Computed values

MoK₂Cl₆ (111) surface (Fm3̄m, No. 225), 11.2 Å thick
functional: revPBE
remark: doubtful: it includes the strain energy of another functional's geometry
γ_surf: 0.02 J m⁻²

ordered ZnSe₀.₅Te₀.₅ (P3m1, No. 156)
functional: Stillinger-Weber (force field)
isotropic shear modulus μ (Hill approximation): 32.72 GPa
polycrystalline Young's modulus (Hill): 86.14 GPa
stiffness matrix element C11: 132.3 GPa
stiffness matrix element C12: 63.28 GPa
stiffness matrix element C13: 49.15 GPa
stiffness matrix element C33: 118.8 GPa

GaAlP2 (P3m1), (11-20) surface, 5.8 Å film
functional: DFT-LDA
ionisation energy: 5.72 eV

MgZn2-type Li₂Ca (101̄0) surface, 15.9 Å thick
functional: PET-MAD-S 1.6 (machine-learned potential)
γ_surf: 0.53 J m⁻²